Computed values

## hexagonal Ta4AuC3 (space group P63/mmc)
r²SCAN results
shortest Ta–C distance: 2.16 Å
shortest Ta–Au distance: 2.91 Å

## orthorhombic Cs5SiAs3 (space group Pnma)
r²SCAN+rVV10 results
Pugh ratio (K/G): 2.14
longitudinal sound velocity v_L: 2.54 km s⁻¹
v_t: 1.36 km s⁻¹
average sound velocity: 1.52 km s⁻¹
Θ_D: 135 K
κ_L,min: 0.26 W m-1 K-1

## orthorhombic potassium sulfocyanate
r²SCAN results
occupation n_3p per K atom: 6.0
occupied K 3p band centre relative to the VBM: -12.52 eV
occupation n_2p per C atom: 2.1
occupied C 2p band centre relative to the VBM: -4.00 eV
occupation n_2p per N atom: 3.7
occupied N 2p band centre relative to the VBM: -3.19 eV

## rhombohedral Y3BiRu4O14 (space group R-3m)
r²SCAN results
Pugh ratio (K/G): 2.19
longitudinal sound velocity v_L: 6.84 km s⁻¹
v_t: 3.64 km s⁻¹
average sound velocity: 4.07 km s⁻¹
Θ_D: 528 K
κ_L,min: 1.5 W m-1 K-1

## tetragonal ordered Hf0.5Zr1.5Au (space group P4mm)
r²SCAN results
absorptive part ε_2 of the interband dielectric function averaged from 800 to 2500 nm: 37

## monoclinic barium metavanadate (BaV2O6) (space group P21/c)
r²SCAN results
energy offset between the first and second valence bands: 0.09 eV

## SrCuAtO6 (space group P312)
r²SCAN results
separation of the two highest valence bands in the VBM spin channel: 0.01 eV

## orthorhombic Ba3Mg4Si4 (space group Immm)
r²SCAN results
C11: 88.4 GPa
C12: 29.6 GPa
C13: 24.1 GPa
C22: 83.9 GPa
C23: 13.4 GPa
C33: 107 GPa

## cubic Laves phase ThOs2
r²SCAN results
C11: 263 GPa
C12: 204 GPa
C44: 28.3 GPa

## hexagonal RbPtP (space group P-6m2)
r²SCAN+rVV10 results
volume per atom: 25.1 A^3/atom

## Sr2NdCu2NbO8 (space group I4/mcm)
r²SCAN+U results
occupation n_5d per Nd atom: 1.3
occupied Nd 5d band centre relative to the VBM: -3.11 eV
occupation n_3d per Cu atom: 9.2
occupied Cu 3d band centre relative to the VBM: -3.62 eV
occupation n_4d per Nb atom: 2.6
occupied Nb 4d band centre relative to the VBM: -4.45 eV

## monoclinic Sr7Mn4O15 (space group P21/c)
r²SCAN+U results
Pugh ratio (K/G): 1.76
longitudinal sound velocity v_L: 6.28 km s⁻¹
v_t: 3.57 km s⁻¹
average sound velocity: 3.97 km s⁻¹
Θ_D: 501 K
κ_L,min: 1.3 W m-1 K-1

## monoclinic ScZr4Ru (space group C2/m)
r²SCAN results
bulk modulus B_0: 101 GPa

## tetragonal CaTi2Ir3 (space group P4/mmm)
r²SCAN results
absorptive part ε_2 of the interband dielectric function averaged from 800 to 2500 nm: 29

## monoclinic MnAuTe4 (space group P2/m)
r²SCAN+rVV10 results
average QTAIM charge of Mn: 0.92 e
average QTAIM charge of Au: -0.28 e
average QTAIM charge of Te: -0.16 e

## Sr2Pd6As3 (space group P-62m)
r²SCAN results
imaginary dielectric function ε_2 (interband only) at 3 eV: 10
imaginary dielectric function ε_2 (interband only) at 5 eV: 4.4